| compound | symmetry | system | functional | result |
|---|---|---|---|---|
| intermetallic CuAgSn | P4/nmm | - | hybrid DFT (HSE06) | calculated band gap E_g 0.0 eV |
| intermetallic BaCu2Sn | R-3m | - | hybrid DFT (HSE06) | enthalpy of formation -0.3 eV/atom |
| intermetallic TiRhCu | I4mm | - | DFT (PBEsol) | basal-plane resistivity scaling figure of merit (ρ_0λ) 18.22 10⁻¹⁶ Ω m²; out-of-plane (c-axis) ρλ product 23.89 10⁻¹⁶ Ω m² |
| PtCs2Cl2Br2 | Pmm2 | -2% equibiaxial strain in (001) | rev-vdW-DF2 | E(ε) − E(0) 2.593 meV atom⁻¹; mean biaxial stress (tension positive) -0.548 GPa |
| intermetallic Co2Ni2GaHg3 | Fmmm | - | DFT (PBEsol) | magnetization M 0.1 μB per atom |
| zinc aluminum tin nitride ZnAl2SnN4 | I-4 | - | HISS | calculated band gap E_g 3.9 eV |
| intermetallic TiWPtAl5 | Pmm2 | - | WC | calculated band gap E_g 0.0 eV |
| zinc-blende SiGe | F-43m | - | WC | volume 22 Å³ per atom |